Simulation summary

| crystal | symmetry | case | theory | remark | photon energy at α = 1 × 10⁴ cm⁻¹ [eV] |
|---|---|---|---|---|---|
| InAlTe2IBr | P3m1 | - | r²SCAN+rVV10 with independent particles and HSE06's gap, where absorption reaches 1 per μm | by direct transitions alone, 0.43 eV above the indirect gap | 2.50 |
| ZnGa4Se5 | Cmcm | - | r²SCAN with independent particles and HSE06's gap, where absorption reaches 1 per μm | - | 1.69 |
| NaCl-type TlBr | - | - | r²SCAN with independent particles and HSE06's gap, where absorption reaches 1 per μm | - | 2.90 |
| Ge7Se8 | Amm2 | - | r²SCAN with independent particles and HSE06's gap, where absorption reaches 1 per μm | by direct transitions alone, 0.35 eV above the indirect gap | 1.20 |
| CaMg2P2 | P-3m1 | - | r²SCAN with independent particles and G0W0's gap, where absorption reaches 1 per μm | by direct transitions alone, 1.00 eV above the indirect gap | 3.62 |
| MgNb2O4 | Pmma | - | r²SCAN+rVV10 with independent particles and HSE06's gap, where absorption reaches 1 per μm | by direct transitions alone, 0.14 eV above the indirect gap | 2.15 |
| Rb3NaCuSiAs3 | P-6 | - | r²SCAN with independent particles and HSE06's gap, where absorption reaches 1 per μm | 0.37 eV above the gap | 1.32 |
| TlI3 | P-3c1 | gap: HSE06, wavelength: 589, thickness: 500 | r²SCAN with independent particles and HSE06's gap, where absorption reaches 1 per μm | by direct transitions alone, 0.09 eV above the indirect gap | 2.06 |
| Li2BaSnS4 | I-42m | - | r²SCAN+rVV10 with independent particles and HSE06's gap, where absorption reaches 1 per μm | 0.53 eV above the gap | 4.11 |
| GaSe | P-3m1 | - | r²SCAN with independent particles and HSE06's gap, where absorption reaches 1 per μm | - | 1.77 |
| KLaP2S6 | P21/c | - | an independent-particle absorption spectrum (r²SCAN+rVV10, shifted to HSE06's gap) | by direct transitions alone, 0.07 eV above the indirect gap | 4.02 |
| ZrO(O2) | P21/m | - | r²SCAN with independent particles and G0W0's gap, where absorption reaches 1 per μm | by direct transitions alone, 0.22 eV above the indirect gap | 6.32 |
| Cd2GeAs4 | Pnma | - | r²SCAN+rVV10 with independent particles and HSE06's gap, where absorption reaches 1 per μm | by direct transitions alone, 0.28 eV above the indirect gap | 1.03 |
| AlSbO4 | P-421m | - | r²SCAN with independent particles and G0W0's gap, where absorption reaches 1 per μm | 2.12 eV above the gap | 4.74 |
| Ca7(CN2)3F8 | C2/m | gap: own, wavelength: 589, thickness: 500 | r²SCAN with independent particles and r²SCANh's gap, where absorption reaches 1 per μm | by direct transitions alone, 0.74 eV above the indirect gap | 5.66 |
| Ca2FeOsO6 | P21 | gap: own, wavelength: 589, thickness: 50 | r²SCAN+U with independent particles and r²SCAN+U's gap, where absorption reaches 1 per μm | by direct transitions alone, 0.09 eV above the indirect gap | 1.31 |